DFT results

| Compound | Symmetry | System | Functional | Electron effective mass [m₀] |
|---|---|---|---|---|
| BiAs$_3$Se$_6$ | No. 11 | -0.75% (001) biaxial strain | PBEsol | 0.14 |
| GaInS$_3$ | No. 36 | -1.2% (010) biaxial strain | PBEsol+D3 | 0.21 |